Simulation summary

cadmium silicon phosphide (I-42d), hole-type charge carriers by PBEsol on HSE06 bands+SOC (remark: The power factor isn't converged with the carriers' mesh of wavevectors) → conductivity effective mass along a at 300 K 0.58 m_e, c-axis conductivity mass at 300 K 0.32 m_e
ordered In0.5Al0.5N (Pmc21), electron transport by PBEsol on HSE06 bands → conductivity effective mass along a at 300 K 0.22 m_e, b-axis conductivity mass at 300 K 0.24 m_e, c-axis conductivity mass at 300 K 0.22 m_e
wurtzite zinc telluride, hole-type charge carriers by PBEsol on HSE06 bands+SOC → conductivity effective mass along a at 300 K 0.40 m_e, c-axis conductivity mass at 300 K 1.0 m_e
orthorhombic antimony selenide (Pnma), electron transport by PBEsol on HSE06 bands+SOC (remark: Along at least one direction, the mobility isn't converged) → conductivity effective mass along a at 300 K 2.4 m_e, b-axis conductivity mass at 300 K 0.16 m_e, c-axis conductivity mass at 300 K 0.67 m_e
tetragonal germanium dioxide, electron transport by PBEsol on HSE06 bands → conductivity effective mass along a at 300 K 0.31 m_e, c-axis conductivity mass at 300 K 0.24 m_e